We ran HISS on an O-vacancy defect near the HfO2(100) (orthorhombic)/Al2O3 (amorphous) interface (0.7 Å into the amorphous Al2O3 from interface 1, total charge 0, reaction: the O vacancy + H2 → 2 H on its cations) (remark: one path at one site in one model; may include a change elsewhere in the stack; not checked against measurements) and found that its ΔE_FS vs. neutral site + H2(g) is -1.33 eV.